First-principles data

We ran LAK on r²SCAN geometries on an O atom (bonded to 1 In, 1 Ga and 2 Zn; 2.70 Å from the defect) at an O vacancy holding one H (charge +1; as H on metal; the missing O was bonded to 2 In and 2 Zn; nearest metals In at 1.8 Å, In at 2.1 Å, Zn at 2.4 Å, Zn at 2.7 Å and Zn at 2.9 Å) in amorphous In-Ga-Zn oxide (In:Ga:Zn = 5:1:6) (remark: such values missed their lab check; a learned potential made the glass; includes a lasting rearrangement of the glass) and found that its C_Q (e²qQ/h) of ¹⁷O is -2.45 MHz.

When the reaction Zr(CH3)* + H* → Zr* + CH4* on Al-terminated D023-ZrAl3(110) is calculated with rev-vdW-DF2 (remark: this method missed its lab check; the saddle is only one stage's, and another may be higher; a lower minimum lies just before the saddle; DFT didn't follow the whole path), the activation energy Ea (reference: reactants adsorbed separately) is 0.48 eV.